Calculated properties

isolated Sn adatom on H-covered Ru(0001) (1 ML H, fcc sites) by RPBE (remark: the same calculation in r2SCAN+rVV10 missed its lab check on metal adatoms) => adsorption energy referenced to the isolated gas-phase atom (negative if bound) -2.790 eV
rutile SnO₂, (Zn_Sn–Nb_Sn) defect complex, charge +1, spin 1, about C1 symmetry, nucleus: Sn with 6 O at 2.03 to 2.08 Å, 4.7 Å from the atom with the most spin by r2SCAN on HSE06 geometries => site spin magnetisation (Voronoi-cell integration) -0.001 electrons
rutile TiO₂, Ir_Ti, net spin 1 μB at charge 0 and 0 μB at charge -1 by r2SCAN meta-GGA (remark: depends on the cell's size; the host also self-traps holes; such barriers missed their lab check, and real ones can be far lower) => classical h⁺ capture barrier (CCD curve crossing, q_initial = -1) 0.24 eV, Marcus-theory energy barrier to hole capture, initial charge -1 0.23 eV
beta-Ga2O3 (C2/m), Be on Ga's site next to Cl on O's site, charge +2, on the O site with 3 Ga at 1.84 to 1.94 Å and the Ga site with 4 O at 1.84 to 1.87 Å, atom: O with 1 Cl at 1.69 Å and 2 Ga at 1.99 to 2.20 Å, 1.7 Å from the defect by r2SCAN meta-GGA (remark: the ground state's spin is unsure) => ground-state partial charge on oxygen from Bader analysis -0.86 e
amorphous form of In₂O₃, In atom (bonded to 6 O at 2.13 to 2.32 Å), defect-free, quenched sample 6 by r2SCAN meta-GGA (remark: such values missed their lab check, which had only other elements; a learned potential made the glass) => ¹¹⁵In NQCC (C_Q) 98 MHz, asymmetry parameter of the nuclear quadrupole interaction 0.67
Ir(111)-(2×2)-O (θ = 1/4, fcc sites), Cl atom (bonded to Sn; one of 2 alike) of intact adsorbed SnCl4, coverage 0.98 per nm² by r2SCAN+rVV10 (remark: at best metastable, as a reacted form is lower) => Cl-Sn bond distance 2.32 Å, perpendicular height above the outermost heavy atom of the adsorbate-free substrate 3.3 Å
clean wurtzite ZnO(101̄0), ordered monolayer of the amine C6H7N (R-NH2 → RNH2*, R = phenyl), 3.98 molecules per nm², 2 per cell by optB88-vdW on rev-vdW-DF2 geometries (remark: this kind of calculation missed its lab check; such changes were mostly too negative) => coating-induced work function change Δφ from the vacuum level shift under flat-band conditions -1.93 eV
third transition state in the aqueous oxidation of the Si-Si bond of SiH2(NH2)-SiH3 (a cluster model of silicon-rich nitride) by HO2⁻, 3 further explicit waters, etchant at 1 mol/L, multistep oxidation; at this point: Si-O forms, Si-Si breaks and O-O breaks by ωB97M-V/SMD//B3LYP-D4 => WBI(Si–Si_leaving) 0.70, intrinsic atomic orbital partial charge on the central silicon atom 0.99 e, q_IAO(leaving Si) 0.30 e
SiH₃ on the Si-terminated (110) surface of Mo₃Si precovered with 5.9 I/nm², 1.35 nm² cell by rev-vdW-DF2 (remark: this method missed its lab check on clean surfaces; an adsorbed state may be short-lived) => ΔE_f [SiH₄(g)/H₂(g) reference] 0.26 eV, change in E_ads with respect to the pristine surface (positive = less strongly bound) 1.44 eV
HfO₂/SiO₂ on strained Si₀.₇₅Ge₀.₂₅(001) with the in-plane lattice constant of Si, Si atom (bonded to 3 Si at 2.30 to 2.33 Å; 2.6 Å from the defect's centre; 4.6 Å into the Si0.75Ge0.25 from the Si0.75Ge0.25/SiO2 interface at the channel's upper face) at C on Si's site with added H (charge -1; 3.0 Å into the Si0.75Ge0.25 from the Si0.75Ge0.25/SiO2 interface at the channel's upper face) in a stack by HSE06 ΔSCF (remark: atoms' shifts narrowly missed their lab check; one small model of the interface; the alloy is an ordered stand-in; the frozen core made Si's shifts 12% too large in test molecules) => Si 2p core-level shift relative to the mean binding energy inside defect-free Si₀.₇₅Ge₀.₂₅ -1.46 eV
amorphous indium gallium zinc oxide with an atomic ratio of In:Ga:Zn = 2:1:3, O atom (bonded to 4 Zn; to 1 In and 4 Zn without the defect; 2.83 Å from the defect) at interstitial H (charge -1; as a hydroxyl; nearest metals Ga at 2.3 Å, In at 2.7 Å, Zn at 2.7 Å, In at 2.9 Å and In at 3.0 Å) by HSE06 on r2SCAN geometries (remark: such values missed their lab check; a learned potential made the glass; the structure isn't a minimum in HSE06; it may ionize in a larger cell; metals trap two of the electrons, and in HSE06 such forms are almost never as stable as charge +1; the sign means little, as η is near 1) => oxygen-17 quadrupolar coupling C_Q -1.86 MHz
hafnon (HfSiO₄), (B_Si–B_Si) defect complex, charge -1, spin 1/2, about C1 symmetry, nucleus: B with 4 O at 1.44 to 1.63 Å, part of the defect, 1.63 Å from the atom with the most spin by DD-PBE0 on HSE06 geometries (remark: this charge is never the stable one) => isotropic component of the boron-11 hyperfine interaction -13.1 MHz, axial part b of the boron-11 hyperfine tensor (where A∥ = a + 2b) 2.90 MHz, nuclear quadrupole coupling constant of ¹¹B 1.84 MHz, site spin magnetisation (Voronoi-cell integration) -0.013 electrons
HI on I-precovered Mo(110) (5.3 I/nm²), 1.12 nm² cell by RPBE//rev-vdW-DF2 (remark: the same calculation in rev-vdW-DF2 missed its lab check on clean surfaces; an adsorbed state may be short-lived) => change in E_ads with respect to the pristine surface (positive = less strongly bound) 0.57 eV
amorphous InGaO_x (In/Ga = 1/5), In atom (bonded to 6 O; to 5 O without the defect; 2.86 Å from the defect) at an O vacancy holding two H (charge +2; as one H on metal and a hydroxyl; the missing O was bonded to 1 In and 2 Ga; nearest metals Ga at 1.8 Å, Ga at 1.9 Å, In at 2.3 Å, Ga at 3.1 Å and Ga at 3.3 Å) by r2SCAN meta-GGA (remark: such values missed their lab check, which had only other elements; a learned potential made the glass) => ¹¹⁵In NQCC (C_Q) -185 MHz, asymmetry parameter of the nuclear quadrupole interaction 0.73
layered hexagonal GaN alloyed with Li and Ti (2.08% and 4.17% of the cation sublattice, respectively), flat layers imposed, stress-free, one quasi-random Ga45Ti2LiN48 cell by r2SCAN meta-GGA (remark: not checked against measurements) => lattice constant a 3.308 Å, unit-cell edge c 4.721 Å
AlN (P63mc), recoiling Al atom, wurtzite structure, bonded to 4 N, 192-atom cell at 0 K, kicked about 3° off [0001], 3° from pointing at a bonded neighbour, on a line that passes 0.1 Å from the N atom 1.9 Å ahead, one trajectory after a recoil of 106 eV by r2SCAN molecular dynamics => primary knock-on atom (PKA) kinetic energy E_k at a simulation time of 3.28 fs 76.48 eV, primary knock-on atom (PKA) kinetic energy E_k at a simulation time of 5.07 fs 26.69 eV, primary knock-on atom (PKA) kinetic energy E_k at a simulation time of 7.03 fs 9.10 eV, primary knock-on atom (PKA) kinetic energy E_k at a simulation time of 10.82 fs 4.75 eV, primary knock-on atom (PKA) kinetic energy E_k at a simulation time of 16.02 fs 1.63 eV, primary knock-on atom (PKA) kinetic energy E_k at a simulation time of 23.92 fs 0.47 eV
diamond-cubic Ge (Fd-3m), N on Ge's site next to a vacancy of Ge, at the measured lattice, charge -2, spin 1/2, about Cs symmetry, nucleus: Ge with 4 Ge at 2.46 to 2.50 Å, 4.44 Å from the atom with the most spin, mean of 2 alike by r2SCAN on HSE06 geometries (remark: probably depends on the cell's size; sensitive to the k-mesh) => site spin magnetisation (Voronoi-cell integration) 0.016 electrons
the reaction CH3CH2I* → CH3CHI* + H* on Rh(111) precovered with 1.9 (MeCp) per nm², 1.57 nm² cell by optB88-vdW//rev-vdW-DF2 (remark: the same calculation in rev-vdW-DF2 missed its lab check on clean surfaces' barriers; only an estimate, as no saddle converged; the clean surface's cell may differ in width; the clean surface's value is doubtful; further bonds break past the saddle; the top lies below the separated reactants or products) => ΔΔE_TS (covered − clean, each vs. gas phase) 0.15 eV
hexagonal La₂O₃, C_La, net spin 1 μB at charge -2 and 2 μB at charge -3, in a metastable form at charge -3 by r2SCAN meta-GGA (remark: it has rearranged away from the named sites; one charge is never the lowest (negative U); the same atoms are lower as another defect; such energies were too low in their lab check) => vertical photoionisation energy for electron release from charge state -3 0.98 eV
amorphous SiO₂ slab terminated with OH at an areal density of 4.1 nm⁻², etch step (*O)2SiF2 + HCl(g) + NH3(g) → (*O)SiClF2 + *OH + NH3(g) (HCl breaking the Si-O back bond, with NH3 as the proton's relay; once the site has reacted with 1 HF), at the Si that starts bonded to F at 1.57, F at 1.58, O at 1.60 and O at 1.61 Å, whose 1.61 Å bond breaks, 1.45 nm² cell by r2SCAN+rVV10 (remark: not checked against measurements; a proton is already shared or passed in the adsorbed state; one patch of a glass that a learned potential made; one site of one small amorphous model; the surface is metastable, as it has a lower form) => combined adsorption energy E_ads of both molecules in the pre-reaction complex (negative if favourable) -2.08 eV
nitrogen substituting for germanium with added hydrogen close to the interface between GeO₂ and Ge(001), 4.0 Å into the Ge from interface 1 by HSE06 hybrid DFT (remark: one site in one model) => net spin magnetic moment in charge state -2 0.00 Bohr magnetons
AlH(N(CH₃)₂)* → Al(N(CH₃)₂)* + H* on the Al/Ru-terminated RuAl(110) surface by optB88-vdW//rev-vdW-DF2 (remark: this method puts whole depositions too far uphill) => ΔE of reaction with adsorbates at infinite separation 0.13 eV
TaN (P6̄2m, hexagonal), vacancy-mediated tungsten diffusion, on Ta's site, paired with a vacancy of Ta, rich limits set by the pure elements or spontaneous vacancies, ignoring other compounds by PBEsol on r2SCAN geometries (remark: the same calculation in r2SCAN missed its lab check; may not be converged with the cell's size; a lower path may be missing; diffusion in real samples may be far faster) => E_a for diffusion, equilibrium c_v, Ta-rich 7.03 eV, E_a for diffusion, equilibrium c_v, N-rich 4.34 eV
amorphous indium gallium zinc oxide with an atomic ratio of In:Ga:Zn = 5:1:6, O atom (bonded to 3 In and 1 Zn; 3.50 Å from the defect) at an O vacancy with one H 2.0 Å away (charge -1; as H on metal; the missing O was bonded to 1 In, 1 Ga and 1 Zn; the metals nearest to the vacant site are Zn at 1.6 Å, Ga at 1.7 Å, In at 2.3 Å, Zn at 3.4 Å and In at 3.4 Å) by HSE06 on r2SCAN geometries (remark: such values missed their lab check; a learned potential made the glass; it may ionize in a larger cell; metals trap two of the electrons, and in HSE06 such forms are almost never as stable as charge +1) => oxygen-17 quadrupolar coupling C_Q -3.19 MHz